Computed values

With HSE06, we obtain for SrNiIn4 in Cmcm (r2SCAN structure, axes a < c < b) a (ρ₀λ)_a, constant mean free path of 12.0 ×10⁻¹⁶ Ω m², a b-axis ρ₀λ figure of merit in the constant-mean-free-path approximation of 23.3 ×10⁻¹⁶ Ω m², a (ρ₀λ)_c, constant mean free path of 17.7 ×10⁻¹⁶ Ω m² and a ρ0λ from the directionally averaged conductivity in the constant-mean-free-path approximation of 16.4 ×10⁻¹⁶ Ω m². Calculations on Ti3Rh2In3 in P-62m (r2SCAN structure) with PBEsol yield a (ρ₀λ)_a, constant mean free path of 37.2 ×10⁻¹⁶ Ω m², a (ρ₀λ)_c, constant mean free path of 15.7 ×10⁻¹⁶ Ω m² and a ρ0λ from the directionally averaged conductivity in the constant-mean-free-path approximation of 25.6 ×10⁻¹⁶ Ω m². With PBEsol, we obtain for Hg2Cd in I4/mmm (r2SCAN structure) (remark: the lattice has imaginary phonons at 295 K in one or more functionals) a (ρ₀λ)_a, constant mean free path of 12.5 ×10⁻¹⁶ Ω m², a (ρ₀λ)_c, constant mean free path of 9.20 ×10⁻¹⁶ Ω m² and a ρ0λ from the directionally averaged conductivity in the constant-mean-free-path approximation of 11.2 ×10⁻¹⁶ Ω m². Calculations on Sr4Bi3 in I-43d (r2SCAN structure) with r2SCAN with spin–orbit coupling (remark: without dispersion, so weakly bound layers or chains may lie too far apart) yield a ρ₀λ product (constant mean free path approximation) of 75.0 ×10⁻¹⁶ Ω m². With r²SCAN, we obtain for MoSn2 in P6222 (r2SCAN structure) a (ρ₀λ)_a, constant mean free path of 23.8 ×10⁻¹⁶ Ω m², a (ρ₀λ)_c, constant mean free path of 62.1 ×10⁻¹⁶ Ω m² and a ρ0λ from the directionally averaged conductivity in the constant-mean-free-path approximation of 29.9 ×10⁻¹⁶ Ω m². Calculations on CrB-type vanadium monoboride with PBEsol (remark: not checked against measurements) yield a (ρ₀λ)_a, constant mean free path of 17.0 ×10⁻¹⁶ Ω m², a b-axis ρ₀λ figure of merit in the constant-mean-free-path approximation of 11.3 ×10⁻¹⁶ Ω m², a (ρ₀λ)_c, constant mean free path of 11.3 ×10⁻¹⁶ Ω m² and an orientation-averaged ρ₀λ figure of merit in the constant-mean-free-path approximation of 12.7 ×10⁻¹⁶ Ω m². With r2SCAN with spin–orbit coupling, we obtain for SrAu2Ge2 in I4/mmm (r2SCAN structure) a (ρ₀λ)_a, constant mean free path of 17.0 ×10⁻¹⁶ Ω m², a (ρ₀λ)_c, constant mean free path of 11.4 ×10⁻¹⁶ Ω m² and a ρ0λ from the directionally averaged conductivity in the constant-mean-free-path approximation of 14.6 ×10⁻¹⁶ Ω m². With LAK, we obtain for kingstonite (Rh3S4) (r2SCAN structure, axes c < a < b) a ρ0λ from the directionally averaged conductivity in the constant-mean-free-path approximation of 67.3 ×10⁻¹⁶ Ω m².